Computed values

Li2AgPaSe4 in P2/m by r2SCAN -> occupation n_4d per Ag atom 9.8, DOS-weighted average of E − E_VBM over occupied Ag 4d states -3.62 eV, occupation n_6d per Pa atom 2.7, occupation n_5f per Pa atom 1.7, DOS-weighted average of E − E_VBM over occupied Pa 5f states -1.90 eV, occupation n_4p per Se atom 4.6
Ni₄Al in Imma, no. 74 by r2SCAN -> average Bader charge of Ni -0.50 e, average Bader charge of Al 2.01 e